Ce2Zr2O7 in Fd-3m by r2SCAN+U => magnetisation 0.15 T
Cl1 Eu1 F1 in P4/nmm by r²SCAN => magnetisation 1.40 T
calcium niobium fluoride (CaNbF6) in C2 by r²SCAN => magnetisation 0.094 T
EuGa2Br8 in C2/m by r2SCAN+rVV10 => magnetisation 0.22 T
Ca-Eu-Pd-Tl compound CaEuPd4Tl2 in P-6m2 by r²SCAN => magnetisation 0.48 T, spin polarisation at Fermi level 28 %
silver hafnium fluoride (AgHfF6) in Fm-3m by r²SCAN => magnetisation 0.078 T
Mo-Cr-Mn compound MoCrMn in Imma by r²SCAN => magnetisation 0.47 T, spin polarisation at Fermi level -9 %
sodium cerium magnesium chloride (NaCeMgCl6) in P-31c by r2SCAN+U => magnetisation 0.048 T